Compound; Symmetry; Case; Functional; Remark; Calculated smallest direct gap [eV]
NbFeSb; F-43m; -; r2SCAN; -; 1.406
SnAl2HfO6; P4/mmm, No. 123; at 2 GPa; HSE06@PBE; -; 3.171
RbYTiO4; I4mm, No. 107; -; PBE; -; 2.649
Ge2Sb2Se2Te3; Cm, No. 8; -; WC; doubtful: the gap is so narrow that the bands may be crossed or inverted; 0.125